Crystal & Space group & Theory & Result \\
\hline
ZnMnFeO4 & C2/c & r²SCAN+U & E$_f$ -1.8 eV atom⁻¹ \\
double perovskite Cs₂KBiF₆ & - & DFT-r2SCAN & ρ$_{calc}$ 4.73 g/cm^3; energy above the convex hull of competing phases -13 meV/atom; E$_{coh}$ 3.83 eV atom⁻¹ \\
orthorhombic MnP$_2$ & Pnnm, No. 58 & DFT-r2SCAN & total magnetic moment per atom 0.0 Bohr magnetons per atom \\
orthorhombic AgTaS$_3$ & Cmcm, No. 63 & DFT-HSE06 & calculated energy band gap 0.5 eV \\
LuCuO2 & R-3m & DFT-r2SCAN & ε$_{elec}$ from r2SCAN 4.79 \\
YMo(BO3)2 & R-3 & r²SCAN+U & E$_f$ -2.9 eV atom⁻¹ \\
La2GeAs & I41/amd & DFT-r2SCAN & total magnetic moment per atom 0.0 Bohr magnetons per atom \\
Lu4O4TeSe & P-3m1 & DFT-HSE06 & calculated smallest direct band-gap energy E$_g$,dir 1.14 eV \\